First-principles data

[HSE06] GaP, Cd substituting for Ga next to Mg substituting for Ga, charge -1, spin 1/2, about Cs symmetry, nucleus: P with 3 Ga at 2.33 to 2.35 Å and 1 Mg at 2.48 Å, 3.89 Å from the atom with the most spin (remark: the isotropic part lacks core polarization): isotropic hfcc a(³¹P) = 48.7 MHz, b(³¹P) (A∥ = a + 2b) = 30.8 MHz